According to HSE06 with spin–orbit coupling, the ZnSe₁₋ₓTeₓ (x = 0.6875)/ZnSe interface on ZnSe₀.₈₁₂₅Te₀.₁₈₇₅(001) has an electron barrier from the first layer into the second of -0.409 eV, a hole barrier from the first layer into the second of 0.854 eV, a calculated first layer's gap of 1.78 eV and a calculated second layer's gap of 2.22 eV. At the r2SCAN+rVV10 level, cubic Ca(111)/cubic ThRh₃(111), coincidence cell 2 shows a work of separation of 2.54 J/m², a shortest distance across of 2.75 Å and a contact potential of -0.693 eV. At the r2SCAN+rVV10 level, the Au(111)/1L GeS junction shows a unrelaxed work of separation of 0.829 J/m², a spacing of 2.63 Å, a work function of the contact of 5.31 eV and a change of vacuum level on adding the sheet of -0.704 eV. At the r2SCAN+rVV10 level, cubic TiRu(110)/hexagonal LiO(11-20) (remark: this method failed a lab check: work of separation) shows a work of separation of 6.52 J/m². According to DFT (r2SCAN), Ti₉Re₇Ni₂ in Cmmm has a magnetic moment of 0.00 μB per atom. According to DFT (r2SCAN), a Lu/GaP(001) Schottky contact has an interface energy of -3.12 J/m². According to DFT-PBEsol, the (3 2 1) surface plane of Ti₆IrGa in Pm-3 has a work function of 3.73 eV. According to r2SCAN+rVV10, Pnma Ni2Ge(001) on P63mc AlN(10-10) has a shortest distance across of 1.89 Å and an interface dipole of 0.249 eV. According to DFT (r2SCAN), potassium tantalate in Fd-3m has a calculated band gap of 3.87 eV. Experiment gives KTaO3 (Fd-3m) a band gap of 4.6 eV (powder). At the DFT (r2SCAN) level, Ti6Sn2N in Fm-3m shows a density of 6.18 g/cm³, an energy above competing phases of 55 meV/atom, a cohesive energy of 5.09 eV/atom and a states at Fermi level of 0.47 per eV per atom. According to r2SCAN+rVV10, cubic CaF₂(111)/trigonal AlAsO₄(0001) has a shortest distance across of 1.74 Å. According to DFT (r2SCAN), alpha-Ga2O3 in R-3c has a magnetic moment of 0.00 μB per atom. According to r2SCAN+rVV10 with HSE06 band edges, PbBi2Te4 on antimonene (remark: unreliable, as it has next to no gap; this method failed a lab check: barrier for holes) has a hole barrier from the lower sheet into the upper of 0.616 eV. At the r2SCAN+rVV10 with HSE06 band edges level, Fm-3m SrF2(111) on Pnma SrY2O4(001) shows a valence offset (film less substrate) of -3.31 eV and a conduction offset (film less substrate) of 0.461 eV. According to r2SCAN+rVV10, Imma Ca3GeO(110) on P63/mmc MoSe2(0001) has a work of separation of 0.679 J/m², a shortest distance across of 2.72 Å and an interface dipole of -1.57 eV. At the r2SCAN+rVV10 level, 3R-copper aluminum oxide (partner: Au(111), face: (0 0 1)) shows a work of adhesion to Au(111) by r2SCAN+rVV10 of 2.74 J/m², a wetting ratio with Au(111) by r2SCAN+rVV10 of 1.15 and an energy of the interface with Au(111) by r2SCAN+rVV10 of 1.15 J/m². According to r2SCAN with HSE06 band edges, an Er₃Si₅/BeTe(110) Schottky contact (remark: this method failed a lab check: a barrier's change between two contacts on one III–V crystal; this method failed a lab check: a barrier's change between two nitrides or other such compounds on Si or Ge; 4f levels left out) has an electron barrier of 1.74 eV and a hole barrier of 0.670 eV. At the r2SCAN+rVV10 with HSE06 band edges level, trigonal SrMg₂Sb₂(0001) covered by trigonal MgO₂H₂(0001), coincidence cell 2 shows a valence offset (film less substrate) of -4.56 eV and a conduction offset (film less substrate) of 0.689 eV. According to r2SCAN+rVV10, monoclinic CuAl(001)/cubic K₂Te(110), coincidence cell 2 has a shortest distance across of 2.62 Å and an interface dipole of 1.65 eV. According to r2SCAN+rVV10, monolayer α-In2Se3 (tetrahedral In down) on TiS2 has a unrelaxed work of separation of 0.244 J/m², a spacing of 3.32 Å, a work function of the contact of 5.92 eV and a change of vacuum level on adding the sheet of 0.729 eV. According to r2SCAN+rVV10, tetragonal WO₃(001)/monoclinic La₂Si₂O₇(011) has a work of separation of 0.438 J/m², a shortest distance across of 2.50 Å and an interface dipole of 2.06 eV. At the r2SCAN+rVV10 with HSE06 band edges level, a hexagonal Ru(0001)/cubic LiH(100) stack, coincidence cell 2 (remark: this method failed a lab check: a barrier's change between two metals on one substrate) shows an electron barrier of -0.0112 eV and a hole barrier of 3.97 eV. According to DFT (r2SCAN), a NiAs/CdSe(0001) Schottky contact has an interface energy of 0.743 J/m². According to DFT (r2SCAN), Be₃Ga₈GeSi₂B₂As₁₆ in P1 has a volume of 20.1 Å³ per atom.